Calculated properties

When the gas-phase ligand exchange TiF4 + In(CH3)3 → Ti(CH3)F3 + In(CH3)2F is calculated with ωB97X-D3(BJ), the Ti-F distance (reacting bond in the first reactant) is 1.74 Å, the Ti-F Mayer bond order (reacting bond in the first reactant) is 0.98, the Hirshfeld charge on the Ti in the first reactant is 0.84 e, the In-C distance (reacting bond in the second reactant) is 2.15 Å, the In-C Mayer bond order (reacting bond in the second reactant) is 1.03 and the Hirshfeld charge on the In in the second reactant is 0.60 e.
We ran ωB97X-D3(BJ) on the gas-phase insertion TiF4 + GeH2 → Ti(GeH2F)F3 and found that its Ti-F distance (reacting bond in the first reactant) is 1.74 Å, its Ti-F Mayer bond order (reacting bond in the first reactant) is 0.98 and its Hirshfeld charge on the Ti in the first reactant is 0.84 e.